## Ca2Al3Ge (calcium aluminum germanide) (Cm)
DFT (r2SCAN) results
atomic volume: 22.0 Å^3/atom

## BiInO2 (bismuth indium oxide) (P63/mmc), (21-30) surface plane
r2SCAN+rVV10 results
surface energy: 1.02 J/m²

## Tm5Ir4Ge10 (thulium iridium germanide) (P4/mbm)
DFT (r2SCAN) results
atomic volume: 18.6 Å^3/atom

## ScTaN2 (scandium tantalum nitride) (R-3m), (10-14) surface plane
the study of adsorption in HSE06+D4 (starting from r2SCAN's structures) results
O* adsorption energy ΔE_ads (hybrid DFT, HSE06+D4): -1.35 eV

## SrTi2O5 (strontium titanium oxide) (Cmcm), vanadium atom occupying a Sr lattice site
the study of a defect in HSE06 (with r2SCAN's lattice and size correction) results
HSE06 trap depth of the deepest defect level, relative to the nearest band edge: 1.97 eV

## MgZrN2 (magnesium zirconium nitride) (R-3m)
hybrid DFT (HSE06) results
computed smallest direct gap: 3.18 eV

## Sn15SiH64(001) (P1)
r2SCAN+rVV10 results
remark: perhaps lowered by a distortion
surface energy: 0.11 J/m²

## Y24Al7WO48 (yttrium aluminum tungsten oxide) (P1)
DFT (r2SCAN) results
remark: the magnetic order is undecided
maximum local magnetic moment: 0.86 Bohr magnetons
saturation magnetic polarisation J_s: 0.03 T